| compound | system | method | remark | transition level above valence band of 4H-SiC (+2/0) [eV] | transition level below conduction band of 4H-SiC (+2/0) [eV] | transition level above valence band of amorphous SiO2 (+2/0) [eV] | transition level below conduction band of amorphous SiO2 (+2/0) [eV] | transition level above valence band of 4H-SiC (0/-1) [eV] | transition level below conduction band of 4H-SiC (0/-1) [eV] |
|---|---|---|---|---|---|---|---|---|---|
| interstitially incorporated C close to where the SiO₂ film meets the 4H-SiC(112̄0) substrate | in a-SiO₂, 4.7 Å from interface 1, bonded to 2 O + 1 Si for q = +2 and 1 O + 2 Si for q = -2 | HSE06 | one site in one model; includes a wider rearrangement of the stack; not converged with the cell's size; this method missed its lab check | 1.52 | 1.61 | 3.82 | 3.65 | 2.59 | 0.55 |